First-principles data

Q: What does r2SCAN on r2SCAN+rVV10 geometries give for a free-standing (001) film of 6 cation layers cut from tetragonal (P42/nmc) HfO2 (indexed on a 3.6 × 3.6 × 5.2 Å cell, with 2 NH3 taken up on each face per 25 Å² cell) (remark: not checked against measurements; it may have no barrier to the lower form; sensitive to the arrangement of H; only metastable)?
A: The unsigned vacuum potential jump ΔV$_{vac}$ between opposite faces is 0.01 eV.

Task: estimate the r2SCAN+rVV10 result for a t-ZrO$_{2}$ (112) slab in vacuum (P42/nmc, 8 cation layers) (reference cell for hkl: 3.6 × 3.6 × 5.2 Å, adsorbate loading per face: 1 H$_{2}$O per 37 Å²) (remark: not checked against measurements; it may have no barrier to the lower form; sensitive to the arrangement of H; only metastable).
Answer: unsigned vacuum potential jump ΔV$_{vac}$ between opposite faces 0.01 eV and Δ(E$_{vac}$ − E$_{VBM}$) relative to the bare film (bulk VBM, mean of the two faces) 1.41 eV